{"formula": "Na2ZnSnO4 (sodium zinc tin oxide)", "sg": "No. 12", "xc": "PBE+D3(BJ)", "calculated band gap [eV]": 1.74}
{"formula": "Ca2TiSnO6 (calcium titanium tin oxide)", "sg": "No. 123", "case": "constrained to the Pb2TiSnO6 lattice", "xc": "PBEsol+U", "calculated band gap [eV]": 2.11}